DFT results

At the HSE06@PBE level, Mg3S2Se (space group P-3m1) (+2% biaxial strain in the (11-20) plane, other dimensions held) shows a theoretical band gap of 2.8 eV.